First-principles data

Formula, Space group, Case, measured, Functional, Remark, E_surf [J/m^2]
beta-Sn3N4, P63/m, "(0001) surface, 8.7 Å film", -, SCAN, doubtful: it includes the strain energy of another functional's geometry, 1.82
HfZrN2, "P-6m2, no. 187", "(11-20) face, film thickness 4.7 Å", -, PBEsol, -, 2.82
TaTiSi4, F222, "(110) surface, 8.3 Å film", -, PET-OMat-S (machine-learned potential), -, 2.32
Hf2PtNiGe2, R3m, "(11-20) surface, 6.3 Å film", -, SevenNet-0 (machine-learned potential), -, 1.50
AgIn, C2/m, "(100) surface, 14.4 Å film", -, WC, doubtful: it includes the strain energy of another functional's geometry, 0.73
Mo6C5, C2/m, "(110) surface, 8.8 Å film", -, SevenNet-l3i5 (machine-learned potential), -, 2.20
GeSiO4, "P21/c, no. 14", "(001) face, film thickness 4.7 Å", -, SevenNet-0 (machine-learned potential), -, 0.60
NaCu4Sb2, "R-3m, no. 166", "(11-20) face, film thickness 10.7 Å", -, r2SCAN, doubtful: it includes the strain energy of another functional's geometry, 0.70
InGaS3, "R32, no. 155", "(10-10) face, film thickness 5.6 Å", -, PET-MAD-S 1.6 (machine-learned potential), -, 0.09
pyrite-type palladium diselenide, -, "(010) face, film thickness 6.4 Å", -, CHGNet 0.3.0 (machine-learned potential), -, 0.04
Ga2AlAs2Sb, P3m1, "(11-20) surface, 8.3 Å film", -, PBE+D3(BJ), doubtful: it includes the strain energy of another functional's geometry, 0.73
PbHCl, "P63/mmc, no. 194", "(11-20) face, film thickness 3.9 Å", -, PBEsol, -, 0.16
MoSi3C4, "P3m1, no. 156", "(11-20) face, film thickness 7.7 Å", -, PBEsol, -, 2.46
In2PSb, P3m1, "(11-20) surface, 4.4 Å film", -, r2SCAN, doubtful: it includes the strain energy of another functional's geometry, 0.37
SnSiO4, "P-421m, no. 113", "(100) face, film thickness 6.7 Å", -, MACE-MPA-0 (machine-learned potential), -, 0.87
HfRh3, "Pm-3m, no. 221", "(111) face, film thickness 4.5 Å", -, SevenNet-0 (machine-learned potential), -, 1.75
WC, P63/mmc, "(10-10) surface, 7.6 Å film", WC (P-6m2): mean surface energy = 2.8 J/m², PBEsol, doubtful: it includes the strain energy of another functional's geometry, 2.94
Pt2GeSi, "P21/m, no. 11", "(010) face, film thickness 5.5 Å", -, SevenNet-l3i5 (machine-learned potential), -, 1.11
cristobalite silica, "P41212, no. 92", "(001) face, film thickness 5.2 Å", "SiO2 (amorphous): mean surface energy = 0.259 J/m² (296 K, heat of solution)", PBE, doubtful: it includes the strain energy of another functional's geometry, 2.06
NiAs-type SnCu, P63/mmc, "(10-10) surface, 3.5 Å film", -, PBE+D3(BJ), doubtful: it includes the strain energy of another functional's geometry, 1.10
Pb2SSe, "R-3m, no. 166", "(11-20) face, film thickness 8.5 Å", -, r2SCAN, doubtful: it includes the strain energy of another functional's geometry, 0.32
SnGeTe2, Cm, "(010) surface, 8.6 Å film", -, rev-vdW-DF2, doubtful: it includes the strain energy of another functional's geometry, 0.34
In2BrI, "Amm2, no. 38", "(010) face, film thickness 11.6 Å", -, PET-OMat-S (machine-learned potential), -, 0.11
zirconium germanate, "Cmmm, no. 65", "(010) face, film thickness 6.8 Å", -, PBE, -, 0.74
MnSnGe, P4/nmm, "(100) surface, 10.8 Å film", -, LDA, not the ground state; doubtful: it includes the strain energy of another functional's geometry, 0.99
PtCoO2, R-3m, "(11-20) surface, 5.6 Å film", -, PET-OMAD-S (machine-learned potential), -, 1.89
D03 triiron aluminide, -, "(110) face, film thickness 8.1 Å", -, PET-OMat-S (machine-learned potential), -, 2.13
PtSeTe, "P3m1, no. 156", "(11-20) face, film thickness 9.8 Å", -, PET-MAD-S 1.6 (machine-learned potential), -, 0.95
L11 NiCu, "R-3m, no. 166", "(11-20) face, film thickness 3.8 Å", -, PBE, -, 1.95
In, I-43d, "(001) surface, 9.0 Å film", In (I4/mmm): mean surface energy = 0.63 J/m² (generally measured just below melting point), r2SCAN, -, 0.45
mercury sulfide, "P63mc, no. 186", "(10-10) face, film thickness 10.8 Å", -, PBEsol, -, 0.34
C11b Cr2Al, -, "(100) face, film thickness 7.3 Å", -, r2SCAN, doubtful, 3.04